{"formula": "α-cristobalite SiO2(101) surface with 4.9 single silanol groups per nm²", "case": "surface O atom (bonded to H and Si, and to Al of the adsorbate; donating an H bond to O; 0.1 Å below the adsorbate-free surface's top heavy atom) beside the adsorbed product of the step O-AlMe2* + H → O-AlMe(CH2)* + H2 (earlier: AlMe3 monomer binds at O-H and loses Me as CH4), surface concentration Γ = 0.61 nm⁻²", "xc": "r²SCAN ΔSCF on r²SCAN+rVV10 geometries", "remark": "its lab check passed, but had no case like this; the product may have lower forms", "O 1s XPS binding energy referred to the vacuum level of the surface before adsorption and calibrated to a single measured peak [eV]": 539.78, "O 1s binding energy shift relative to the substrate peak [eV]": 1.81, "initial-state O 1s chemical shift referenced to the substrate signal [eV]": 1.55, "final-state term of ΔEB(O 1s) relative to the substrate peak [eV]": 0.26}
{"formula": "Ru(0001) surface with a 1/4 ML p(2×2) oxygen adlayer in hcp hollow sites", "case": "Ti atom (in Cl3Ti; bonded to 3 Cl, and to 2 O and Ru of the surface) of the adsorbed product of the step TiCl4 → TiCl3* + Cl*, surface concentration Γ = 0.99 nm⁻²", "xc": "RPBE ΔSCF on r²SCAN+rVV10 geometries", "remark": "its lab check passed, but had no case like this; its calibration, in a metal, may not carry over; the product may have lower forms; less sure for a transition metal in a compound", "Ti 2p3/2 XPS peak position on a Fermi-referenced binding-energy scale calibrated with one measured line [eV]": 455.43}
{"formula": "amorphous InGaZnO4 cooled from the melt at 270 K/ps", "case": "O atom (bonded to 2 In and 2 Zn; 3.23 Å from the defect) at an O vacancy holding two H (charge +2; as one H on metal and a hydroxyl; the missing O was bonded to 2 Ga and 1 Zn; nearest metals Ga at 1.8 Å, Zn at 1.9 Å, Ga at 2.4 Å, In at 2.8 Å and Zn at 3.6 Å)", "xc": "LAK on r²SCAN geometries", "remark": "such values missed their lab check; a learned potential made the glass; includes a lasting rearrangement of the glass", "NQCC C_Q for ¹⁷O [MHz]": -2.25}
{"formula": "F in place of O at the 180° domain wall on (100) in polar orthorhombic (Pca21) HfO2", "case": "with the tetragonal pattern reversed and the polar layers in register, charge +1, defect at (0.25, 0.75, 0.25) of the non-polar parent's cell, 3-fold O site, one defect per 51 Å² of wall, wall moving with oxygen crossing the cation plane", "xc": "LDA on r²SCAN+rVV10 geometries", "remark": "not checked against measurements", "pristine-wall migration barrier for the same area of wall [eV]": 0.124}